When oxygen vacancy (V_O) in amorphous indium gallium zinc oxide with In:Ga:Zn = 3:1:1 (168-atom cell, configuration 6) is calculated with DFT (r2SCAN) (remark: a learned potential made the glass; not checked against measurements; the highest saddle's energy is only estimated), the percolation barrier for migration, referenced to the deepest site, charge +2 is 1.62 eV.
When the reaction CN* → C* + N* on Si-terminated CoSi2(111) precovered with 16.1 Si per nm² (1.12 nm² cell) is calculated with harmonic transition-state theory on RPBE//rev-vdW-DF2 (remark: the saddle has no imaginary mode on a rigid slab; the surface itself rearranges), the log10 k_f(200 °C) in s⁻¹ is -14.7, the log10 k_f(300 °C) in s⁻¹ is -10.2 and the log10 k_f(400 °C) in s⁻¹ is -7.0.
We ran r²SCAN with HSE06 band edges on interstitial Ta in cubic boron monoarsenide (remark: a lower state may be missing; such peaks were too low in GaN) and found that its E_em (radiative h⁺ capture, initial charge 0) is 0.93 eV.
When an O atom (neighbours Zn at 1.89 Å (which has 4 O), Zn at 1.90 Å (4 O), In at 2.06 Å (5 O); 2.43 Å from the defect) at interstitial H (charge 0; as H on metal; nearest metals Zn at 1.8 Å, In at 2.1 Å, In at 2.7 Å, Ga at 3.2 Å and In at 3.5 Å) in a-InGaZnO₄ obtained at a quenching rate of 270 K ps⁻¹ is calculated with LAK on r²SCAN geometries (remark: a learned potential made the glass; the structure isn't a minimum in HSE06; this form is never the stable one in HSE06), the site-projected s spin magnetisation (PAW sphere) is 0.004 electrons and the p-electron spin moment of the atom within its PAW sphere is 0.126 electrons.
We ran r²SCAN+rVV10 on single Li atom on suspended graphene with a one-ring pore (six C atoms removed) and N substituted at its 6 rim sites (remark: not checked against measurements; the atom falls into the opening, which then holds it; leaving the opening costs more) and found that its permeation barrier across the sheet, referenced to the landing site is 0.00 eV.
When an isolated pair of neutral B and Sr atoms (lowest electronic state found, relative to the separate atoms) is calculated with scalar-relativistic Hartree-Fock (remark: not checked against measurements), the interaction energy at a separation of 0.9 Å is 71.61 eV, the interaction energy at a separation of 1 Å is 46.53 eV, the interaction energy at a separation of 1.1 Å is 30.74 eV, the interaction energy at a separation of 1.2 Å is 20.91 eV, the interaction energy at a separation of 1.3 Å is 14.78 eV and the interaction energy at a separation of 1.4 Å is 10.86 eV.
We ran ωB97M-V//ωB97X-D3(BJ) on the electron-attachment-induced cleavage of vapor-phase BClI₂ into neutral BClI and the atomic iodine anion (remark: not checked against measurements) and found that its thermochemical threshold at 0 K is 0.44 eV.
When the gas-phase oxidative addition Rh(C2H4)Cp + CH3CH2I → Rh(C2H4)(C2H5)CpI is calculated with transition-state theory with Eckart tunneling on PBE0-D3(BJ)//ωB97X-D3(BJ) (remark: the same calculation in ωB97M-V missed its lab check on rates; may be far slower at low pressure; backside and radical paths weren't searched), the log10 rate constant (cm3 molecule-1 s-1, 100 °C, high-P limit) is -15.9, the log10 rate constant (cm3 molecule-1 s-1, 200 °C, high-P limit) is -15.8, the log10 rate constant (cm3 molecule-1 s-1, 300 °C, high-P limit) is -15.6 and the log10 rate constant (cm3 molecule-1 s-1, 400 °C, high-P limit) is -15.5.
When polar orthorhombic (Pca21) HfO₂ with Co on 3.12% of the cation sites and compensating vacancies on 1.56% of the O sites (zero external stress, single Hf₃₁CoO₆₃ SQS cell, concerted ferroelectric switching via tetragonal geometry) is calculated with DFT-LDA (remark: the same calculation in r2SCAN+rVV10 missed its lab check; real films switch at far lower fields), the intrinsic switching field from the maximum slope of the energy path, forward is 15.2 MV/cm and the intrinsic switching field from the maximum slope of the energy path, backward is 13.7 MV/cm.
When wurtzite Al0.67Sc0.33N with Ca on 8.33% of the cation sites and Hf on 8.33% of the cation sites (stress-free, one quasi-random Al24Sc16Hf4Ca4N48 cell, single domain) is calculated with r²SCAN+rVV10, the clamped-ion elastic stiffness C33 is 329 GPa.
We ran r²SCAN+rVV10 on MeSH adsorbed on amorphous SiO2 with 2.1 OSiMe3 and 2.1 OH per nm² (adsorbed as the whole molecule, 0.69 per square nanometre) (remark: distant slab atoms move, so it may depend on the cell's size; one small patch, and a learned potential made the glass; the surface is metastable, as it has a lower form) and found that its distortion energy of the surface on adsorption is 0.19 eV, its E(adsorbate in adsorbed geometry) − E(relaxed free adsorbate) is 0.00 eV, its adsorbate-slab interaction energy, excluding deformation energies is -0.71 eV, its non-local dispersion part of the adsorption energy is -0.22 eV, its change in zero-point energy upon adsorption is 0.05 eV and its maximum adsorbate vibrational wavenumber (harmonic approximation) is 3148 cm⁻¹.
When a Cl atom (bonded to Ir of the surface) of reacted WCl6 (split into Cl5W (on Ir and O) and Cl (on Ir)) on Ir(111), with a quarter layer of O in fcc hollows (2×2) (coverage 0.98 per nm²) is calculated with PBEsol ΔSCF on r²SCAN+rVV10 geometries (remark: its lab check passed, but had no case like this; other products may be lower), the binding energy of the Cl 2p3/2 photoemission line (zero at the Fermi level, calibrated using one measured line) is 197.04 eV.
When Ge on Ga's site next to a vacancy of Ga in beta-Ga2O3 (C2/m) (in its lowest form at each charge) is calculated with hybrid DFT (HSE06) (remark: not checked against measurements), the charge-state -2 relaxation volume, Fermi level pinned to the valence band edge is 0.3 Å^3, the charge-state -2 relaxation volume, Fermi level pinned to the conduction band edge is -14.5 Å^3, the dE_f/dε_∥ ((001) biaxial strain, tension positive, charge state -2, E_F = E_VBM) is 104 meV/% and the strain derivative of the defect formation energy under uniaxial tension along [100], charge state -2, Fermi level at the VBM is -89 meV/%.
We ran B2GP-PLYP-D3(BJ)//ωB97X-D3(BJ) on the gas-phase dissociative ionization e⁻ + RuF(CO)2 → Ru(CO)2 + F⁺ + 2 e⁻ (remark: not checked against measurements) and found that its thermochemical threshold at 0 K is 21.94 eV.
When P substituting for Al at the Σ5 (310)[001] symmetric tilt grain boundary in θ-CuAl₂ (Γ = 1/0.91 atoms/nm²) is calculated with DFT (PBEsol) (remark: not checked against measurements), the Rice-Wang change in work of separation per solute atom, solute left in its as-cleaved position (negative if embrittling) is -0.20 eV.
When HF-mediated Si–Ge bond scission in the SiGe model cluster SiH(GeH₃)F-GeH₃ in water (with 3 extra explicit water molecules and 1 M etchant, via an associative route) is calculated with r²SCAN-D4/SMD//B3LYP-D4 (remark: this method missed its lab check; the change with temperature is unreliable; ωB97M-V's barriers for Ge and SiGe are far above those from measured etch rates), the log10 of the pseudo-first-order Eyring rate constant per bond in s⁻¹ at 80 °C and 1 mol/L etchant is -0.5.
When a Ga atom (bonded to 4 O; 3.98 Å from the defect) at an O vacancy holding one H (charge -1; as H on metal; the missing O was bonded to 1 Ga and 3 Zn; nearest metals Zn at 1.4 Å, Zn at 1.9 Å, Zn at 2.0 Å, Ga at 2.3 Å and Zn at 3.3 Å) in a-GaZnO (Ga:Zn = 1:5) is calculated with DFT (r2SCAN) (remark: not checked against measurements; a learned potential made the glass; it may ionize in a larger cell; metals trap two of the electrons, and in HSE06 such forms are almost never as stable as charge +1; without the cell's charged background, about 0.2 eV higher per unit of positive charge; with the core hole its sign may differ), the ΔE_B(Ga 1s, initial state) with respect to the pristine-film Ga average is -0.09 eV and the initial-state Ga 1s core-level binding energy shift relative to the same atom in the defect-free structure is 0.04 eV.
When interstitial Y in elemental silicon (Si) (charge +1, spin 1, about C3v symmetry, nucleus: Y with 10 Si at 2.56 to 2.87 Å, part of the defect and with the most spin) is calculated with PBEsol on HSE06 geometries (remark: hardly checked against measurements for such a metal; the ground state is unsure; the orbital term is left out, and may be large; the isotropic part lacks core polarization), the ⁸⁹Y Fermi contact coupling a_iso is 0.10 MHz and the Y-89 axial HFCC b (A∥ = a_iso + 2b) is 0.52 MHz.
We ran HSE06 on r²SCAN geometries on an O atom (bonded to 4 Zn; 2.93 Å from the defect) at an O vacancy (charge 0; the missing O was bonded to 3 In and 2 Zn; nearest metals In at 1.5 Å, Zn at 2.2 Å, Zn at 2.3 Å, In at 2.6 Å and In at 2.6 Å) in a-InZnO (In:Zn = 1:5) (remark: such values missed their lab check; a learned potential made the glass) and found that its NQCC C_Q for ¹⁷O is 3.67 MHz.
When H abstraction from adsorbed cyclo[C(CH₂CH₃)(SiH)CHCHCHCH] giving adsorbed cyclo[C(CH₂CH₃)(Si)CHCHCHCH] and adsorbed H on Ru/Si-terminated CsCl-type RuSi(110) is calculated with r²SCAN+rVV10//rev-vdW-DF2 (remark: the same calculation in rev-vdW-DF2 missed its lab check), the E_TS − E_IS, with the adsorbed reactant as initial state is 0.71 eV.
When amorphous indium gallium zinc oxide with an atomic ratio of In:Ga:Zn = 2:2:1 (quenched, defect-free, sample ID 5) is calculated with r²SCAN ΔSCF (remark: such values missed their lab check; a learned potential made the glass), the change in mean BE(O 1s) − mean BE(In 3d) vs. crystalline In₂O₃ is -0.02 eV, the avg. O 1s − Ga 2p BE separation shift (sample minus β-Ga₂O₃ crystal) is -0.30 eV and the change in mean BE(O 1s) − mean BE(Zn 2p) vs. crystalline ZnO is -0.47 eV.
When hexagonal HfRe₂ (P6₃/mmc) (r2SCAN-relaxed structure) is calculated with PBEsol + Boltzmann transport with a constant mean free path (remark: the same calculation in r2SCAN missed its lab check), the ordinary R_H (B ∥ a, B → 0, 295 K) is -0.698 ×10⁻¹⁰ m³/C, the weak-field ordinary Hall constant at 295 K for a c-axis field (positive if hole-like) is 3.84 ×10⁻¹⁰ m³/C and the ordinary Hall coefficient R_0 in the weak-field limit at 295 K, averaged over directions (negative for electron-like carriers) is 0.816 ×10⁻¹⁰ m³/C.
We ran HSE06 on r²SCAN geometries on an O atom (neighbours Ga at 1.78 Å (which has 3 O), Zn at 1.96 Å (4 O), Zn at 2.02 Å (4 O); 3.41 Å from the defect) at an O vacancy (charge +2; the missing O was bonded to 1 In, 1 Ga and 2 Zn; nearest metals Zn at 2.4 Å, In at 2.5 Å, Zn at 2.7 Å, Zn at 2.9 Å and Ga at 3.0 Å) in amorphous In-Ga-Zn oxide (In:Ga:Zn = 1:1:2) (remark: such values missed their lab check; a learned potential made the glass; includes a lasting rearrangement of the glass) and found that its NQCC C_Q for ¹⁷O is 4.97 MHz and its electric field gradient asymmetry parameter is 0.65.
We ran ωB97M-V//r²SCAN+rVV10 on AlCl₃ adsorbed at the a-Si₃N₄ surface with 4.3 nm⁻² NH₂ and 4.3 nm⁻² NH (adsorbed as the whole molecule, 0.86 per square nanometre) (remark: not checked against measurements; one small patch, and a learned potential made the glass; the surface is metastable, as it has a lower form) and found that its E_ads (vs. ½ Al₂Cl₆) is -1.88 eV.
We ran r²SCAN + one-dimensional multiphonon theory with HSE06 coupling on interstitial F in monoclinic zirconium(IV) oxide (total magnetization (μB): 1 for q = 0, 0 for q = -1, metastable minimum for q = 0) (remark: the host also self-traps holes; from an extrapolated curve; near or past the s-wave limit, so it only shows fast capture; such values missed their lab check badly, and real capture can be far faster) and found that its direct nonradiative multiphonon hole capture cross section at T = 300 K, initial charge state -1 is 6.6e-15 cm².
We ran ωB97M-V/C-PCM//B3LYP-D4 on the aqueous cleavage of the Si-Si bond of SiF-Si at a corner of a ten-atom cage cut from silicon and capped with H, as on a (111) face (a cluster model of silicon) by water (+3 explicit H2O, pure H2O, associative) (remark: this method missed its lab check; a lower path may exist) and found that its free energy of activation ΔG_act (25 °C, max. rise from reactants or any prior minimum) is 113.0 kJ/mol and its per-bond log10 TST rate (rate in s⁻¹) in water alone at T = 25 °C is -7.0.
We ran PBEsol ΔSCF on r²SCAN+rVV10 geometries on a Cl atom (in Cl3Hf; bonded to Hf) of the adsorbed product of the step HfCl4 → HfCl3* + Cl* on bare hexagonal La2O3(0001) (coverage 0.83 per nm²) (remark: not checked against measurements; the product may have lower forms; a little less sure, as it converged slowly) and found that its Cl 2p3/2 BE shift (reference: Cl attached to Hf in HfCl₄ vapor) is -3.42 eV.
We ran r²SCAN+rVV10 on the reaction O-H* + HfCp(NMe2)3 → O-Hf(C5H5)(NMe2)2* + HNMe2 (HfCp(NMe2)3 = (cyclopentadienyl)tris(dimethylamido)hafnium) at a full inhibitor layer of butylphosphonic acid (bound by BuPO3H2 + OH* → PC4H10O3* + H2O; 3.3 per nm²), less one molecule per cell, on a-HfO₂ slab with 6.7 surface OH per nm² (simulation cell cross-section 1.19 nm²) (remark: not checked against measurements; from a constrained structure, not a true saddle; one patch of a glass that a learned potential made) and found that its transition-state energy relative to the separated reactants is -1.08 eV, its activation barrier relative to the adsorbed state is 0.13 eV and its E_TS(inhibited) − E_TS(uninhibited), each at its best site is 0.65 eV.
When an adatom of Sn on free-standing monolayer SnSe (puckered) is calculated with rev-vdW-DF2 (remark: not checked against measurements), the formation energy in the 0 charge state from α-Sn is 1.54 eV, the E_form of the neutral defect, Sn-rich is 1.54 eV and the E_form of the neutral defect, Se-rich is 2.23 eV.
When Lu-doped rocksalt Ga₀.₇₅Sc₀.₂₅N with 4.17% of the cation sites substituted (no applied stress, one SQS realization with cell contents Ga₃₄Sc₁₂Lu₂N₄₈) is calculated with HSE06 on r²SCAN+rVV10 geometries (remark: not checked against measurements), the ΔE_v relative to wurtzite (anion alignment) is 0.63 eV and the E_CBM − E_CBM(wurtzite), aligned at the anions is -0.45 eV.
When the O-Si pair (Oᵢ–Si_Hf) in monoclinic hafnium zirconate (HfZrO₄) (Pc) (ordered alloy, lowest-energy configuration for each charge state) is calculated with DFT (r2SCAN) (remark: not checked against measurements), the minimum principal component of the elastic dipole tensor, charge state +2, Fermi level at the valence band maximum (positive for expansion) is 3.8 eV, the elastic dipole tensor, middle principal component, q = +2, E_F at VBM, positive if the defect expands the lattice is 12.8 eV and the largest principal value of the elastic dipole tensor in charge state +2 with the Fermi level at the VBM (positive for lattice expansion) is 18.8 eV.
We ran binary-encounter-Bethe (BEB) theory on Hartree-Fock orbitals with an ωB97M-V threshold on gaseous Al(EtCp)Me (name: (ethylcyclopentadienyl)(methyl)aluminium) (remark: not checked against measurements) and found that its electron-impact ionisation rate coefficient for Maxwellian electrons at kT = 2 eV is 2e-15 m³/s, its electron-impact ionisation rate coefficient for Maxwellian electrons at kT = 3 eV is 9.1e-15 m³/s, its electron-impact ionisation rate coefficient for Maxwellian electrons at kT = 5 eV is 4.1e-14 m³/s and its electron-impact ionisation rate coefficient for Maxwellian electrons at kT = 10 eV is 1.8e-13 m³/s.